Task: estimate the HISS+SOC result for a (100) slab of ZrAu3 (Pmmn) (thickness t = 12.0 Å) (remark: doubtful: it includes the strain energy of another functional's geometry).
Answer: surface energy γ 1.53 J m⁻²

Q: What does HISS give for a (11-20) slab of HCoOCl (P6_3mc) (thickness t = 4.9 Å) (remark: doubtful: it includes the strain energy of another functional's geometry)?
A: The surface energy γ is 0.35 J m⁻².

Task: estimate the MACE-MPA-0 (machine-learned potential) result for the (001) surface of MgIrO4 (P21/c) (5.0 Å film).
Answer: surface energy γ 0.91 J m⁻²

Task: estimate the PET-OMAD-S (machine-learned potential) result for a (010) slab of Ti3TaW4 (Cmm2) (thickness t = 9.0 Å).
Answer: surface energy γ 2.62 J m⁻²